Simulation summary

| compound | symmetry | system | method | remark | result |
|---|---|---|---|---|---|
| Hf4Ti3C2N5 | R3m, rhombohedral | bismuth-for-hafnium substitution (site 2 of 4), 25% Bi | HSE06 | - | density of states within about 0.4 eV of the Fermi level 0.206 states/eV per atom |
| HfWSi (hafnium tungsten silicide) | Pnma, orthorhombic | ruthenium-for-hafnium substitution, 1 in 8 | PBEsol | - | density of states within about 0.4 eV of the Fermi level 0.439 states/eV per atom |
| Ti2Sb2TeSe | Imm2 | - | r2SCAN | - | density of states within about 0.4 eV of the Fermi level 0.273 states/eV per atom; energy of mixing from TiSbTe and TiSbSe in the Immm structure 18.75 meV/atom |
| TiTaO4 | P21/c | neutral Ta-on-Ti antisite, 36-atom cell | HSE06 | doubtful: the run may have ended in a false, metastable or unconverged electronic or spin state | density of states within about 0.4 eV of the Fermi level 0.139 states/eV per atom; spin polarisation near the Fermi level 47.70 %; largest spin moment on one atom 0.772 μB |
| intermetallic TiTaRu2Al4 | P4mm, tetragonal | - | OFR2 | - | density of states within about 0.4 eV of the Fermi level 0.618 states/eV per atom |
| V3Co | Pm-3n | Bi substituting for V, 1 in 24 | r2SCAN+rVV10 | doubtful: the average over energy may be far from the value at the Fermi level itself, and can even change the other way | density of states within about 0.4 eV of the Fermi level 0.944 states/eV per atom |
| Pd5Au2Cu | I4/mmm | Pt substituting for Pd (next to 4 Au and 8 Pd), 1 in 20 | PBEsol | - | density of states within about 0.4 eV of the Fermi level 1.083 states/eV per atom |
| intermetallic V3Cu2 | I4/mmm, tetragonal | nickel-for-copper substitution, 1 in 10 | PBEsol | - | density of states within about 0.4 eV of the Fermi level 0.794 states/eV per atom |
| intermetallic MgTiPdIn | P4mm, tetragonal | - | HSE06 | - | density of states within about 0.4 eV of the Fermi level 0.488 states/eV per atom; shear modulus (Hill average) 37.05 GPa; Young's modulus (Hill average) 96.61 GPa; elastic constant C11 120.5 GPa; elastic constant C12 62.05 GPa; elastic constant C13 68.47 GPa |
| Ge9Si2C | P3m1, trigonal | - | r2SCAN | - | density of states within about 0.4 eV of the Fermi level 0.075 states/eV per atom |
| SrMgAu2Ge2 | C2/m | Cu substituting for Au, 1 in 8 | LDA | - | density of states within about 0.4 eV of the Fermi level 0.387 states/eV per atom |
| gamma-pentaniobium trisilicide | - | - | LDA | - | density of states within about 0.4 eV of the Fermi level 0.722 states/eV per atom |
| ZrCoC | P-62m | neutral C vacancy (9-fold site), 27-atom cell | r2SCAN | - | density of states within about 0.4 eV of the Fermi level 0.408 states/eV per atom; spin polarisation near the Fermi level -8.92 %; net spin moment of the cell 6.739 μB; largest spin moment on one atom 1.298 μB |
| La2Zn4SnGe3 (lanthanum zinc tin germanide) | P-4m2, tetragonal | neutral germanium-site vacancy (5-fold site), 30-atom cell | AM05 | - | density of states within about 0.4 eV of the Fermi level 0.312 states/eV per atom |
| Y3ZnN (yttrium zinc nitride) | Pnma, orthorhombic | - | HSE06 | doubtful: the average over energy may be far from the value at the Fermi level itself, and can even change the other way | density of states within about 0.4 eV of the Fermi level 0.198 states/eV per atom |
| Sr6Zn5Al | Cmmm | - | OFR2 | - | density of states within about 0.4 eV of the Fermi level 0.704 states/eV per atom |
| intermetallic Ir2PtCuAl8 | P422, tetragonal | neutral iridium-site vacancy (next to 8 Al and 2 Pt), 24-atom cell | SCAN | - | density of states within about 0.4 eV of the Fermi level 0.382 states/eV per atom |
| intermetallic Y5PdAl4 | P4/mmm, tetragonal | neutral carbon interstitial, 40-atom cell | HISS | - | density of states within about 0.4 eV of the Fermi level 0.344 states/eV per atom |
| intermetallic Y2Co2Zn | P4/mbm, tetragonal | aluminum-for-zinc substitution, 1 in 6 | HISS | doubtful: it relaxed to a cell whose proportions differ from the given one's by over 8% | density of states within about 0.4 eV of the Fermi level 0.367 states/eV per atom; spin polarisation near the Fermi level 10.12 %; net spin moment of the cell 10.18 μB; largest spin moment on one atom 1.781 μB |
| CuGePS | R3m, rhombohedral | - | SCAN+rVV10 | - | density of states within about 0.4 eV of the Fermi level 0.090 states/eV per atom |
| SnSi3 (tin silicide) | Pm, monoclinic | antimony-for-tin substitution (site 3 of 3), 1 in 6 | r2SCAN+SOC | - | density of states within about 0.4 eV of the Fermi level 0.195 states/eV per atom |
| Ba8AuIn2 | C2/m | - | GAM | - | density of states within about 0.4 eV of the Fermi level 1.162 states/eV per atom |
| Mo2Ru3Co3 | Amm2 | neutral Mo-on-Co antisite (site 2 of 2), 32-atom cell | PBEsol | - | density of states within about 0.4 eV of the Fermi level 0.953 states/eV per atom |
| Pt2BiSb (platinum bismuth antimonide) | P-6m2, hexagonal | neutral antimony-site vacancy, 32-atom cell | r2SCAN+SOC | - | density of states within about 0.4 eV of the Fermi level 0.479 states/eV per atom |